DFT results

When C7PbSi6 (R3m, rhombohedral) (biaxially strained by -1.5% in the (0001) plane) is calculated with PET-MAD-S 1.6 (machine-learned potential), the E(ε) − E(0) is 7.674 meV/atom and the mean biaxial stress (tension positive) is -7.391 GPa.

When BaCd2P2 (P-3m1, trigonal) (biaxially strained by -0.8% in the (0001) plane) is calculated with PET-OMat-S (machine-learned potential), the E(ε) − E(0) is 1.136 meV/atom and the mean biaxial stress (tension positive) is -0.882 GPa.

We ran PBE on Lu2CdS4 (Fd-3m) (-0.8% biaxial strain in the (001) plane) and found that its E(ε) − E(0) is 0.834 meV/atom and its mean biaxial stress (tension positive) is -0.615 GPa.

We ran MACE-MPA-0+D3(BJ) (machine-learned potential) on a two-dimensional crystal of Hf2S2Se4Zr (in-plane strain: -1%, biaxial) and found that its E(ε) − E(0) is 2.090 meV/atom and its mean in-plane stress (σxx + σyy)/2 (negative in compression) is -0.867 N/m.

When As2Ga2InP (P3m1, trigonal) (uniaxial strain ε = -3.6% along [1-100]) is calculated with GFN1-xTB (tight binding), the E(ε) − E(0) is 7.396 meV/atom and the uniaxial stress (tension positive) is -2.716 GPa.

We ran SevenNet-0 (machine-learned potential) on cubic strontium hafnate (Pm-3m, cubic) (uniaxial strain ε = +1.6% along [110]) and found that its E(ε) − E(0) is 2.534 meV/atom and its uniaxial stress (tension positive) is 3.586 GPa.

When 4H-SiC (P63mc) (-1.6% biaxial strain in the (11-20) plane) is calculated with EDIP (force field), the E(ε) − E(0) is 8.172 meV/atom and the mean biaxial stress (tension positive) is -7.966 GPa.

We ran MACE-MPA-0 (machine-learned potential) on MnVO4 (Cmcm) (-3% uniaxial strain along [100]) (remark: doubtful: it relaxed to a cell whose proportions differ from the given one's by over 8%) and found that its E(ε) − E(0) is 4.523 meV/atom and its uniaxial stress (tension positive) is -3.645 GPa.

We ran optB88-vdW on Si7Ge4Sn3 (Cm) (+3.6% biaxial strain in the (010) plane, other dimensions held) and found that its E(ε) − E(0) is 28.15 meV/atom and its mean biaxial stress (tension positive) is 4.670 GPa.

We ran PET-OMAD-S (machine-learned potential) on alpha-silicon nitride (uniaxial strain ε = -1.5% along [11-20]) and found that its E(ε) − E(0) is 2.348 meV/atom and its uniaxial stress (tension positive) is -4.791 GPa.

When Pb3Sn2S2Se3 (R3m) (+3% biaxial strain in the (001) plane) is calculated with PBEsol, the E(ε) − E(0) is 9.540 meV/atom and the mean biaxial stress (tension positive) is 1.743 GPa.

We ran PBE on AlIn3O6 (R3, rhombohedral) (biaxially strained by +1.6% in the (0001) plane) and found that its E(ε) − E(0) is 6.404 meV/atom and its mean biaxial stress (tension positive) is 5.452 GPa.